First-principles data

near-interface Si dangling bond with three O back-bonds at SiO₂/Si-strained Si₀.₅Ge₀.₅(001), 3.6 Å into the amorphous SiO2 from interface 2, total charge 0, reaction: Si-F + H2O → Si-OH + HF by r2SCAN + harmonic transition-state theory (remark: one path at one site in one model; the products have a lower arrangement; only H's modes are counted; no tunnelling; not checked against measurements) -> H/D KIE for the reverse step at 125 °C 3.0, H/D KIE for the reverse step at 400 °C 2.1